DFT results

TiMoS3Se [P3m1] | r²SCAN+D3(BJ) (remark: doubtful) | average DOS within approximately ±0.4 eV of the Fermi level: 0.162 states/eV per atom
NaTiO2 [R3m], Pb_Ti, 1 in 7 | r2SCAN meta-GGA | average DOS within approximately ±0.4 eV of the Fermi level: 0.330 states/eV per atom
NbWMo2Se8 [Pmm2], v_Mo× (site 2 of 2), 24-atom cell | vdW-DF | average DOS within approximately ±0.4 eV of the Fermi level: 0.631 states/eV per atom
Ga5N4As [Cm] | DFT-LDA | average DOS within approximately ±0.4 eV of the Fermi level: 0.052 states/eV per atom
Sc3BIn [R-3m] | DFT-LDA (remark: doubtful) | average DOS within approximately ±0.4 eV of the Fermi level: 0.857 states/eV per atom
IrCuAl4 [R-3m] | r²SCAN+SOC | average DOS within approximately ±0.4 eV of the Fermi level: 0.348 states/eV per atom
V3Co [Pm-3n] | GGA-PBEsol | average DOS within approximately ±0.4 eV of the Fermi level: 0.990 states/eV per atom
Th3Tl5 [Cmcm], Au_Tl (site 2 of 3), 1 in 20 | GGA-PBEsol | average DOS within approximately ±0.4 eV of the Fermi level: 0.632 states/eV per atom
AgAl [R-3m], Au_Ag, 1 in 16 | GGA-PBEsol | average DOS within approximately ±0.4 eV of the Fermi level: 0.337 states/eV per atom
L12 CuNi3 | GGA-PBE | average DOS within approximately ±0.4 eV of the Fermi level: 1.331 states/eV per atom | degree of spin polarisation around E_F: -50.48 % | maximum site-projected spin moment: 0.494 Bohr magnetons | unscreened plasma energy averaged over polarisation directions: 5.763 eV | orientationally averaged ρλ figure of merit: 6.511 10⁻¹⁶ Ω m² | mixing enthalpy (reference states: Ni and Cu, both in space group Fm-3m): 34.23 meV atom⁻¹
TaSiAs [P4/nmm], Al_Si, 1 in 8 | GGA-PBEsol | average DOS within approximately ±0.4 eV of the Fermi level: 0.241 states/eV per atom
BiSb [Pm-3m] | revPBE (remark: doubtful) | average DOS within approximately ±0.4 eV of the Fermi level: 0.619 states/eV per atom
MoN [P63/mmc], v_Mo× (site 2 of 2), 32-atom cell | revPBE | average DOS within approximately ±0.4 eV of the Fermi level: 0.403 states/eV per atom
NbWTe4 [P-6m2], v_Te× (next to 3 Nb), 24-atom cell | rev-vdW-DF2 | average DOS within approximately ±0.4 eV of the Fermi level: 0.275 states/eV per atom
In5NAs4 [Cm], v_As× (site 3 of 4), 30-atom cell | GGA-PBE | average DOS within approximately ±0.4 eV of the Fermi level: 0.158 states/eV per atom
SnSi7 [P3m1] | DFT-LDA | average DOS within approximately ±0.4 eV of the Fermi level: 0.087 states/eV per atom
Nb3MoN4 [Pmm2], Sb_Nb (site 3 of 3), 16.7% Sb | GGA-PBEsol | average DOS within approximately ±0.4 eV of the Fermi level: 0.353 states/eV per atom
La2PtAu [Amm2], Sr substituting for La (next to 3 Au and 4 Pt), 25% Sr | GGA-PBE | average DOS within approximately ±0.4 eV of the Fermi level: 0.729 states/eV per atom
YPt2Si2 [P4/nmm], v_Pt× (5-fold site), 30-atom cell | GGA-PBEsol | average DOS within approximately ±0.4 eV of the Fermi level: 0.471 states/eV per atom
Mg3Sn [P63/mmc] | revPBE+D3(BJ) | average DOS within approximately ±0.4 eV of the Fermi level: 0.391 states/eV per atom
SnSi2CGe2 [P1], Bi_Sn (next to 2 C and 2 Ge), 1 in 6 | LAK | average DOS within approximately ±0.4 eV of the Fermi level: 0.092 states/eV per atom
MoWCSi [P31m] | DFT-LDA | average DOS within approximately ±0.4 eV of the Fermi level: 0.430 states/eV per atom
Au5CuSn6 [R-3], Zn_Au (site 2 of 3), 20% Zn | GGA-PBEsol | average DOS within approximately ±0.4 eV of the Fermi level: 0.365 states/eV per atom
ZrTiSi2 [Pmn21] | GGA-PBE | average DOS within approximately ±0.4 eV of the Fermi level: 0.384 states/eV per atom